Calculated properties

compound, space group, system, method, result
Nb₃CoAl₃Si₂, P6̄2m, -, DFT (LDA), electronic DOS in a window of about ±0.2 eV centered on the Fermi energy 0.438 states/eV per atom
Mo₂RuRh₃Si₂, I4mm, [110] axis strained uniaxially by -0.8%, DFT (PBEsol), electronic DOS in a window of about ±0.2 eV centered on the Fermi energy 0.471 states/eV per atom; strain energy E_s 1.119 meV per atom; tension-positive uniaxial stress -3.706 GPa
IrRhCu₂, P4mm, -, hybrid DFT (HSE06), electronic DOS in a window of about ±0.2 eV centered on the Fermi energy 0.501 states/eV per atom; average Fermi velocity 4.451 10⁵ m/s
In₅Ni, P4/mmm, -, DFT (PBEsol), electronic DOS in a window of about ±0.2 eV centered on the Fermi energy 0.542 states/eV per atom
WRu4Al3, I4/mmm, -2.25% uniaxial strain along [100], WC, electronic DOS in a window of about ±0.2 eV centered on the Fermi energy 0.330 states/eV per atom
PdSi, Pm-3m, -, hybrid DFT (HSE06), electronic DOS in a window of about ±0.2 eV centered on the Fermi energy 0.268 states/eV per atom; average Fermi velocity 11.05 10⁵ m/s
MoIr, P4/mmm, -, hybrid DFT (HSE06), electronic DOS in a window of about ±0.2 eV centered on the Fermi energy 0.336 states/eV per atom; average Fermi velocity 10.31 10⁵ m/s
Y2CoRu3P4, C222, "+2% biaxial strain in the (001) plane, other dimensions held", DFT (r2SCAN), electronic DOS in a window of about ±0.2 eV centered on the Fermi energy 0.520 states/eV per atom; strain energy E_s 14.16 meV per atom; mean in-plane stress σ_∥ (positive = tensile) 6.916 GPa
Ti2ZnPb, P4/mmm, on the lattice of Ti2ZnGa, DFT (PBEsol), electronic DOS in a window of about ±0.2 eV centered on the Fermi energy 0.638 states/eV per atom; average Fermi velocity 4.022 10⁵ m/s
LaRuSn₃, I4mm, -, hybrid DFT (HSE06), electronic DOS in a window of about ±0.2 eV centered on the Fermi energy 0.329 states/eV per atom
GdIr₂Ga₂, I4/mmm, [001] axis strained uniaxially by +1%, DFT (r2SCAN), electronic DOS in a window of about ±0.2 eV centered on the Fermi energy 0.461 states/eV per atom; DOS spin polarization near E_F -11.39 %; max. atomic spin moment m_s 7.156 μ_B; strain energy E_s 0.860 meV per atom; tension-positive uniaxial stress 1.472 GPa
TaW₂MoCo₂, Fmm2, at the lattice parameters of TaNb₂MoCo₂, DFT (r2SCAN), "electronic DOS in a window of about ±0.2 eV centered on the Fermi energy 0.851 states/eV per atom; intraband plasma frequency ω_p (isotropic average) 2.809 eV; bulk resistivity × MFP, directional mean 15.64 10⁻¹⁶ Ω m²"
Ca₂Co₃Au, R3̄m, -2% (101̄0) biaxial strain, PBEsol+SOC, electronic DOS in a window of about ±0.2 eV centered on the Fermi energy 0.842 states/eV per atom; max. atomic spin moment m_s 1.419 μ_B; magnitude of the largest atomic orbital magnetic moment 0.096 μ_B
TiNbAl6, C2/m, -, DFT (r2SCAN), electronic DOS in a window of about ±0.2 eV centered on the Fermi energy 0.313 states/eV per atom
ScPdZn, Cmcm, -, hybrid DFT (HSE06), electronic DOS in a window of about ±0.2 eV centered on the Fermi energy 0.438 states/eV per atom
ordered SnSe₀.₅Te₀.₅, Pmmn, -, WC, electronic DOS in a window of about ±0.2 eV centered on the Fermi energy 0.151 states/eV per atom
In₃GaN₃Sb, R3m, -, DFT (PBEsol), electronic DOS in a window of about ±0.2 eV centered on the Fermi energy 0.131 states/eV per atom; shear modulus (VRH average) 32.89 GPa; Hill-averaged Young's modulus 88.52 GPa; stiffness matrix element C11 154.4 GPa; stiffness matrix element C12 71.84 GPa; stiffness matrix element C13 62.44 GPa
Sn2TiSe4Te2, C2/m, -, DFT (LDA), electronic DOS in a window of about ±0.2 eV centered on the Fermi energy 0.397 states/eV per atom
MgLaYAl, F-43m, -, DFT (PBEsol), electronic DOS in a window of about ±0.2 eV centered on the Fermi energy 0.687 states/eV per atom; average Fermi velocity 2.771 10⁵ m/s; shear modulus (VRH average) 31.90 GPa; Hill-averaged Young's modulus 79.13 GPa; stiffness matrix element C11 70.87 GPa; stiffness matrix element C12 40.73 GPa
LaAgPdAu, Pmmm, -, TPSS, electronic DOS in a window of about ±0.2 eV centered on the Fermi energy 0.460 states/eV per atom; average Fermi velocity 6.000 10⁵ m/s
TiMo2, Cmmm, -, DFT (r2SCAN), "electronic DOS in a window of about ±0.2 eV centered on the Fermi energy 1.077 states/eV per atom; intraband plasma frequency ω_p (isotropic average) 6.287 eV; bulk resistivity × MFP, directional mean 6.686 10⁻¹⁶ Ω m²"
HfCoZn, Cmcm, +0.75% uniaxial strain along [100], rMS-RPBEl, electronic DOS in a window of about ±0.2 eV centered on the Fermi energy 0.533 states/eV per atom; strain energy E_s 0.301 meV per atom; tension-positive uniaxial stress 1.265 GPa
Co5SbTe2, I4/mmm, -, SOGGA, electronic DOS in a window of about ±0.2 eV centered on the Fermi energy 1.472 states/eV per atom
HfV₂C₂N, P3m1, at the lattice parameters of HfTi₂C₂N, DFT (r2SCAN), "electronic DOS in a window of about ±0.2 eV centered on the Fermi energy 0.395 states/eV per atom; intraband plasma frequency ω_p (isotropic average) 3.434 eV; bare in-plane plasma frequency ω_p,ab 3.980 eV; intraband plasma frequency ω_p (E ∥ c) 1.922 eV; bulk resistivity × MFP, directional mean 15.15 10⁻¹⁶ Ω m²; in-plane ρλ product 11.45 10⁻¹⁶ Ω m²"
SrRhGa, P4/nmm, -1.5% (001) biaxial strain, HISS, electronic DOS in a window of about ±0.2 eV centered on the Fermi energy 0.155 states/eV per atom; strain energy E_s 5.079 meV per atom; mean in-plane stress σ_∥ (positive = tensile) -2.119 GPa
WMoTiC3, P-6, -, HISS, electronic DOS in a window of about ±0.2 eV centered on the Fermi energy 0.533 states/eV per atom
Ti₄Ga₃, P6/mmm, -, SCAN, electronic DOS in a window of about ±0.2 eV centered on the Fermi energy 0.386 states/eV per atom
MgLaPd₂Ga, I4̄m2, -, hybrid DFT (HSE06), electronic DOS in a window of about ±0.2 eV centered on the Fermi energy 0.478 states/eV per atom
black P, -, "-2.25% [100] uniaxial strain, lateral dimensions fixed", DFT (LDA), electronic DOS in a window of about ±0.2 eV centered on the Fermi energy 0.059 states/eV per atom; strain energy E_s 5.640 meV per atom; tension-positive uniaxial stress -4.709 GPa
AuCu, I4₁/amd, -, BLYP, electronic DOS in a window of about ±0.2 eV centered on the Fermi energy 0.287 states/eV per atom; average Fermi velocity 11.48 10⁵ m/s
La2Rh4NiPdB2, I4/mmm, +1.5% uniaxial strain along [001], r2SCAN+rVV10+SOC, electronic DOS in a window of about ±0.2 eV centered on the Fermi energy 0.174 states/eV per atom; strain energy E_s 2.289 meV per atom; tension-positive uniaxial stress 3.205 GPa
HfTiCN, R3m, under 7.5 GPa, hybrid DFT (HSE06), electronic DOS in a window of about ±0.2 eV centered on the Fermi energy 0.222 states/eV per atom; average Fermi velocity 8.637 10⁵ m/s